Calculated properties

According to PBEsol, BaNCSCl(010) (P2<sub>1</sub>/m) (film thickness 6.9 Å) has a conduction band minimum below the vacuum level of 1.65 eV.